Simulation summary

At the PET-OMAD-S (machine-learned potential) level, MgRh4In3 [Cmmm] shows a formation energy of -0.49 eV/atom.

At the PET-OMat-S (machine-learned potential) level, AgInS2 [R-3m] shows a formation energy of -0.36 eV/atom.

According to optPBE-vdW, Be2Hg3SSe4 [I-4m2] has a formation energy of -0.37 eV/atom.

At the r²SCAN level, Ca2Rh [Pnma] shows a formation energy of -0.30 eV/atom.

According to PBEsol, Ba2SrFeO6 [I4/m] has a formation energy of -2.18 eV/atom.

At the r²SCAN level, Hf3TiRu2 [Amm2] shows a formation energy of -0.52 eV/atom.

At the LDA level, C26H26Br2N2O3 [P-1] (remark: doubtful: it includes the strain energy of another functional's geometry) shows a formation energy of -0.13 eV/atom.

According to PET-OMat-S (machine-learned potential), TaNbTe8 [P422] has a formation energy of -0.30 eV/atom.

According to PET-OMAD-S (machine-learned potential), Rb2CdPbTe4 [I-42m] has a formation energy of -0.55 eV/atom.

At the PBEsol+D3(BJ) level, CaSnZn2O4 [P2/m] (remark: doubtful: it includes the strain energy of another functional's geometry) shows a formation energy of -1.69 eV/atom.

At the TPSS level, AgP3O8 [C2/m] shows a formation energy of -1.74 eV/atom.

According to r²SCAN, MoSnS2Se2 [C2/m] (remark: doubtful: it includes the strain energy of another functional's geometry) has a formation energy of -0.44 eV/atom.